Mo3Se8Ta (P-3m1, No. 164) by rVV10 (remark: doubtful: it includes the strain energy of another functional's geometry) -> enthalpy of formation -0.4 eV per atom
InTi3 (Cmcm, No. 63) by DFT-HSE06 -> enthalpy of formation -0.1 eV per atom
Sr3ZnO4 (Pm-3m) by DFT-r2SCAN -> enthalpy of formation -2.4 eV per atom
Ag4Au3In3Zn2 (P3m1, No. 156) by DFT-PBEsol -> enthalpy of formation 0.0 eV per atom